Computed values

1. triclinic copper metasilicate in P-1, double counting: following, bands: r2scan, kelvin: 600: r2SCAN+DMFT at 600 K, paramagnetic maximum single-axis long-lived local moment of the paramagnetic phase from DMFT 0.90 μB, largest instantaneous local magnetic moment along one axis from DMFT 0.95 μB
2. trigonal Li5NiN2 in P-3m1, double counting: fixed, bands: r2scan, kelvin: 600: r2SCAN+DMFT at 600 K with a fixed double counting, paramagnetic maximum single-axis long-lived local moment of the paramagnetic phase from DMFT 0.83 μB, largest instantaneous local magnetic moment along one axis from DMFT 1.10 μB
3. monoclinic cupric oxide in C2/c, double counting: fixed, bands: pbesol, kelvin: 600: PBEsol+DMFT at 600 K with a fixed double counting, paramagnetic maximum single-axis long-lived local moment of the paramagnetic phase from DMFT 0.73 μB, largest instantaneous local magnetic moment along one axis from DMFT 0.88 μB
4. monoclinic VB2O4 in C2/c, double counting: following, bands: pbesol, kelvin: 600: PBEsol+DMFT at 600 K, paramagnetic maximum single-axis long-lived local moment of the paramagnetic phase from DMFT 2.93 μB, largest instantaneous local magnetic moment along one axis from DMFT 3.00 μB
5. rhombohedral NaVSe2 in R-3m, double counting: following, bands: r2scan, kelvin: 600: r2SCAN+DMFT at 600 K, paramagnetic maximum single-axis long-lived local moment of the paramagnetic phase from DMFT 2.06 μB, largest instantaneous local magnetic moment along one axis from DMFT 2.34 μB
6. SrTcO3 in Pnma, u: 4.0, j: 0.53, double counting: following, bands: r2scan, kelvin: 600: r2SCAN+DMFT at 600 K with U = 4 eV and J = 0.53 eV, paramagnetic maximum single-axis long-lived local moment of the paramagnetic phase from DMFT 2.34 μB, largest instantaneous local magnetic moment along one axis from DMFT 2.63 μB
7. orthorhombic TiVO4 in Amm2, double counting: following, bands: r2scan, kelvin: 600: r2SCAN+DMFT at 600 K, paramagnetic maximum single-axis long-lived local moment of the paramagnetic phase from DMFT 0.98 μB, largest instantaneous local magnetic moment along one axis from DMFT 1.53 μB
8. orthorhombic V9Fe4B2 in Cmmm, double counting: fixed, bands: r2scan, kelvin: 600: r2SCAN+DMFT at 600 K with a fixed double counting, paramagnetic maximum single-axis long-lived local moment of the paramagnetic phase from DMFT 0.93 μB, largest instantaneous local magnetic moment along one axis from DMFT 1.96 μB